Calculations on Be/Zr co-doped rocksalt GaN with 16.7% Be and 16.7% Zr on the cation sites (stress-free, one quasi-random Ga32Be8Zr8N48 cell) with r2SCAN+rVV10 yield an average Bader charge of Ga of 1.70 e, an average Bader charge of Zr of 2.40 e, an average Bader charge of Be of 1.72 e and an average Bader charge of N of -1.82 e.
Calculations on zb-GaN:Cr with Cr on 25% of cation sites (stress-free, one quasi-random Ga36Cr12N48 cell) with r2SCAN+rVV10 yield an average Bader charge of Ga of 1.64 e, an average Bader charge of Cr of 1.54 e and an average Bader charge of N of -1.62 e.